Calculated properties

At the PBEsol level, La3FeAl2O9 in P4/mmm shows a DOS within ~0.4 eV of E_F of 0.186 states/eV per atom and a spin polarization near E_F of -58.66 %. According to PBEsol, Fe₃CoPt₄Ni₄ in Pmm2 has a DOS within ~0.4 eV of E_F of 0.906 states/eV per atom, a spin polarization near E_F of -52.56 % and a maximum local spin moment of 3.149 Bohr magnetons. According to TPSS, beta-pyrochlore CsOs₂O₆ has a DOS within ~0.4 eV of E_F of 0.615 states/eV per atom. At the PBEsol level, ZrNbP in Pnma (+1.2% biaxial strain in the (001) plane) shows a DOS within ~0.4 eV of E_F of 0.436 states/eV per atom, a strain energy of 5.391 meV atom⁻¹ and a mean in-plane stress σ_∥ (positive = tensile) of 4.433 GPa.